DFT results

| Crystal | Symmetry | System | observed | Method | Remark | Result |
|---|---|---|---|---|---|---|
| O4 Sr1 Te1 | Pbcn | - | - | HSE | - | calculated lowest direct bandgap 4.453 eV |
| Cl4 Cs2 I2 Pd1(100) surface | I4/mmm | 8.0 Å film | - | r²SCAN | - | calculated lowest direct bandgap 1.526 eV |
| intermetallic Sr2AgBi(110) surface | Fm-3m | 11.2 Å film | - | TM | doubtful: the gap is so narrow that the bands may be crossed or inverted | calculated lowest direct bandgap 0.292 eV |
| RhNbO4 | P2/c | (001) surface, 10.2 Å film | - | r²SCAN | - | calculated lowest direct bandgap 0.972 eV |
| lithium oxide (Li2O) | P42/mnm | (101) surface plane, 12.4 Å film | - | HISS | - | calculated lowest direct bandgap 4.714 eV |
| cadmium tin oxide (Cd2SnO4) | Pbam | - | - | vdW-DF3-opt2 | - | calculated lowest direct bandgap 0.547 eV |
| Br2 H2 O2 Pb1 Sr1 | Cm | - | - | GGA-PBEsol | - | calculated lowest direct bandgap 3.153 eV |
| C3NH5Br | P-1 | 2D sheet, 1 layer | - | HSE06+D3 | - | calculated lowest direct bandgap 5.010 eV |
| Ge1 Pb4 Te5(110) surface | I4 | 14.2 Å film | - | HSE | - | calculated lowest direct bandgap 1.593 eV |
| Br2 S2 Zr1 | P-1 | 2D sheet, 1 layer | - | r²SCAN+D3(BJ) | - | calculated lowest direct bandgap 1.927 eV |
| Al3PAs2 | C2 | (100) surface, 17.8 Å film | - | HISS | - | calculated lowest direct bandgap 1.948 eV |
| Bi2 F1 In1 O4(010) surface | C2/m | 3.4 Å film | - | HSE | - | calculated lowest direct bandgap 4.767 eV |
| lithium lutetium telluride (LiLuTe2) | R-3m | - | - | r²SCAN | - | calculated lowest direct bandgap 2.687 eV |
| BeCd2SeTe2 | Imm2 | (100) surface, 8.4 Å film | - | HSEsol | - | calculated lowest direct bandgap 2.188 eV |
| Mg2 S3 Te1 Zn2(010) surface | Cm | 8.0 Å film | - | HSE | - | calculated lowest direct bandgap 3.550 eV |
| thallium indium selenide (TlInSe) | - | (100)-oriented film, about 11 Å thick (on the ordered crystal's own axes), with K for the outermost Tl | - | GGA-PBEsol | - | calculated lowest direct bandgap 0.378 eV |
| As4 Ga4 In1 P1(010) surface | Imm2 | 8.1 Å film | - | r²SCAN | - | calculated lowest direct bandgap 1.384 eV |
| strontium telluride (SrTe3) | P-421m | (100) surface plane, 7.8 Å film | - | HSE | - | calculated lowest direct bandgap 1.774 eV |
| potassium strontium cadmium oxide (K2SrCd2O4) | C2/m | (010) surface plane, 7.4 Å film | - | HSE | - | calculated lowest direct bandgap 2.821 eV |
| ordered MgSe0.5Te0.5 | R-3m | - | - | HISS | - | calculated lowest direct bandgap 2.515 eV |
| LuScS2Br2 | Pmm2 | - | - | HSE06+D3(BJ) | - | calculated lowest direct bandgap 3.315 eV; harmonic mean of the directional hole effective masses 0.592 m₀ |
| rubidium beryllium phosphide (Rb4BeP2) | - | (11-20)-oriented film, about 9 Å thick (on the ordered crystal's own axes), with Mg for the outermost Be | - | HSEsol | - | calculated lowest direct bandgap 0.875 eV |
| As1 Ga2 In1 N2(11-20) surface | P3m1 | 7.1 Å film | - | HSE | - | calculated lowest direct bandgap 1.194 eV |
| Al2O3 | C2/c | - | Al2O3 (α, R-3c): band gap = 8.8 eV (300 K) | HSE | - | calculated lowest direct bandgap 6.554 eV |
| H2 I1 La1 | P-3m1 | 2D sheet, 1 layer | - | HSE06+D3 | - | calculated lowest direct bandgap 3.465 eV |
| magnesium lead bromide (MgPbBr4) | P2/m | - | - | rVV10 | - | calculated lowest direct bandgap 3.187 eV |
| ordered ZnS0.25Se0.75(010) surface | Cm | 9.8 Å film | - | HSE | - | calculated lowest direct bandgap 2.943 eV |
| IrAsTe | P213 | - | - | HSE | - | calculated lowest direct bandgap 2.041 eV |
| CaSnO3 | R-3 | (10-11) surface, 18.2 Å film | - | LDA | - | calculated lowest direct bandgap 2.219 eV |
| rubidium zinc phosphide (RbZnP) | P63/mmc | - | - | LDA | - | calculated lowest direct bandgap 0.449 eV |
| Tl2S2Te | Cmc21 | - | - | LDA | - | calculated lowest direct bandgap 0.429 eV |
| Cs1 H1 Na1 P1(11-20) surface | P3m1 | 10.2 Å film | - | GGA-PBEsol | - | calculated lowest direct bandgap 1.013 eV |